Calculated properties

PBEsol+SOC run on NiGdAs (space group P6_3/mmc, No. 194), keeping the LaNiAs lattice finished: theoretical band gap E_g = 0.00 eV
r2SCAN run on L12 Mn3Ge, +2% biaxial strain in (001), no Poisson relaxation finished: wavenumber of the lowest-lying optical phonon at the Brillouin zone centre (negative if imaginary) = 169.0 cm^-1
r2SCAN+D3(BJ) run on La2InSi2 (space group Immm) finished: formation energy from the elements = -0.73 eV atom⁻¹
PET-OMat-S (machine-learned potential) run on VTaHf2C4 (space group Cmmm, No. 65) finished: G_Hill = 183.8 GPa, Young's modulus (Voigt–Reuss–Hill average) = 442.9 GPa, Poisson's ratio (Hill) = 0.205, longitudinal sound velocity v_l (polycrystalline) = 6.524 km s⁻¹, shear sound speed (polycrystalline) = 3.976 km s⁻¹, Debye temperature (elastic) = 581.5 K